1. CaCu3Co4O12 in Im-3, element: Cu: PBEsol, harmonic root-mean-square displacement of Cu along one axis at 298 K by PBEsol 0.059 Å